Formula & Space group & System & Method & Remark & Result \\
\hline
NiTaGe & P63mc & - & DFT-PBEsol & - & ρ(300 K) 43.8 μΩ cm \\
gamma-nitrogen (N) & - & - & HSE06+D3 & doubtful: two programs disagree under rev-vdW-DF2 & atomic volume 21.0 Å³ per atom \\
MnTiBa2Se6 & P-3m1 & (0001) biaxial strain, ε_∥ = +2.25%, ε_⊥ = 0 & DFT-r2SCAN & not the ground state & calculated band gap 0.00 eV \\
Ga6P4AsSb & P3m1 & - & PET-OMAD-S (machine-learned potential) & - & E_form -0.30 eV per atom \\